Simulation summary

* PbCdSn3Te5 (space group Cm): r²SCAN density of states N(E) averaged over approximately E_F ± 0.4 eV 0.152 states/eV per atom
* LiZrRhSn (space group F-43m), Pd_Rh center, 1 in 8: GGA-PBEsol ΔE_sub 1.12 eV
* TiTa2NbMo4 (space group R-3m), Ti_Ta^{×} center, 32-atom cell, from the pure elements: r2SCAN+SOC E_form 0.42 eV
* Y6RuIn2 (space group P31m), Gd substituting for Y (14-fold site), 1 in 18: HSE (remark: doubtful: it includes the strain energy of another functional's geometry) ΔE_sub 0.14 eV
* ordered Ga0.5Al0.5P (space group P21/m), V_P^{×} center (next to 1 Al, 2 Ga and 1 P), 32-atom cell, from the pure elements: r2SCAN+D4 (remark: doubtful: it includes the strain energy of another functional's geometry) E_form 2.99 eV
* V5RhPt4 (space group P4/mmm): optB88-vdW density of states N(E) averaged over approximately E_F ± 0.4 eV 0.920 states/eV per atom
* Ta2Co (space group I4/mcm), Hf_Ta center, 1 in 16: r²SCAN density of states N(E) averaged over approximately E_F ± 0.4 eV 0.887 states/eV per atom
* alpha-vanadium(V) oxide, Re_V center, 1 in 8: r2SCAN+D3(BJ) calculated max. energy gap near E_F 1.268 eV, calculated electronic gap between occupied and empty levels 0.027 eV [expt.: undoped V2O5 (Pmmn): band gap = 2.23 eV]
* RbLaS2 (space group R-3m), (11-20) surface, 6.4 Å film: WC γ_surf 0.77 J/m²
* Sr2PdGa10 (space group I4/mmm), K_Sr center, 1 in 4: GGA-PBEsol (remark: doubtful: it relaxed to a cell whose proportions differ from the given one's by over 8%) ΔE_sub 1.51 eV
* K2ZrTaO6 (space group Fm-3m), N_i^{×} center, 30-atom cell: HSE density of states N(E) averaged over approximately E_F ± 0.4 eV 0.002 states/eV per atom
* lanthanum orthoantimonate (space group I41/a), (0 0 1) surface, 8.7 Å film: HSE calculated bandgap 4.65 eV
* Ti4Ru5Ge (space group P4/mmm), (1 0 1) surface, 6.0 Å film: r²SCAN density of states N(E) averaged over approximately E_F ± 0.2 eV 0.480 states/eV per atom
* Sc5Sn3 (space group P63/mcm), Ge_Sn center, 1 in 12: r²SCAN ΔE_sub -0.27 eV
* YScInN3 (space group Pmmn), (0 1 0) surface, 11.8 Å film: HISS (remark: doubtful: it includes the strain energy of another functional's geometry) γ_surf 1.06 J/m²
* MgLi2SiSTe3 (space group Cm): HSE (remark: doubtful) hole effective mass m_h* harmonically averaged over directions 0.691 m_0
* Sc3CoCu2 (space group P4/mmm), (1 0 1) surface, 9.0 Å film: r2SCAN+rVV10 (remark: doubtful: it includes the strain energy of another functional's geometry) γ_surf 2.04 J/m²
* BaGaSnSb3 (space group P21/m), (0 1 0) surface, 9.0 Å film: GGA-PBEsol density of states N(E) averaged over approximately E_F ± 0.2 eV 0.231 states/eV per atom
* Zr2AlN (space group P63/mmc): GGA-PBEsol density of states N(E) averaged over approximately E_F ± 0.4 eV 0.380 states/eV per atom
* Mg4Au2In (space group R-3m), Mg_i^{×} center, 28-atom cell, from the pure elements: MS1 E_form -0.03 eV
* barium trisulfide (space group Aea2), (1 0 0) surface, 10.3 Å film: r2SCAN+D4 CBM depth below vacuum 3.02 eV
* monoclinic tungsten diphosphide, Sr_W center, 1 in 12: HSE density of states N(E) averaged over approximately E_F ± 0.4 eV 0.218 states/eV per atom
* Cd4HgS4Te (space group Cm): PET-MAD-S 1.6 (machine-learned potential) bulk elastic modulus 54 GPa
* Ti5Co3 (space group P63/mcm), V_Ti^{×} center (8-fold site), 32-atom cell: HSE density of states N(E) averaged over approximately E_F ± 0.4 eV 0.738 states/eV per atom
* SnGeSb3O10 (space group C2): OFR2 (remark: doubtful: it includes the strain energy of another functional's geometry) formation energy from the elements -1.37 eV per atom
* RbAu2AsS4 (space group I222), (0 0 1) surface, 8.6 Å film: HISS (remark: doubtful: it includes the strain energy of another functional's geometry) γ_surf 0.10 J/m²
* Li2MgCoN2 (space group R3m): r²SCAN (remark: not the ground state) cell volume per atom 9.7 Å³ per atom
* Cr2Cu2SbS6 (space group C2/m): PBEsol+DMFT maximum dynamically screened moment of a d shell in the paramagnetic state 2.946 Bohr magnetons, largest instantaneous d-shell magnetic moment 3.196 Bohr magnetons
* MgCu2GeO4 (space group I-4): r²SCAN formation energy from the elements -1.52 eV per atom
* Cu2SnCl6 (space group R-3): PET-OMat-S+D3(BJ) (machine-learned potential) cell volume per atom 22.7 Å³ per atom
* Rb2LiVF6 (space group Fm-3m), Co_V center, 1 in 4: MS-PBEl total spin magnetic moment of the cell 8.548 Bohr magnetons, highest spin magnetic moment among all atomic sites 2.882 Bohr magnetons
* ZrVS4 (space group Pc), (010) surface, 12.0 Å film: HSE E_vac − E_VBM 6.24 eV